{"compound": "Al10V", "space_group": "Fd-3m", "system": "(110) slab, outermost layer 5 Al, subsurface 2 Al", "method": "r²SCAN", "WF [eV]": 4.1}
{"compound": "CMnY2Zn", "space_group": "P4/mmm", "system": "(100) slab, outermost layer YMnC, subsurface YZn", "method": "r²SCAN", "WF [eV]": 3.4}
{"compound": "Al2Fe7", "space_group": "P-3m1", "system": "(11-20) slab, outermost layer Al2Fe7, subsurface Al2Fe7", "method": "r²SCAN", "WF [eV]": 4.7}
{"compound": "CoGa5U", "space_group": "P4/mmm", "system": "(001) slab, outermost layer 2 Ga, subsurface Co", "method": "r²SCAN", "WF [eV]": 4.0}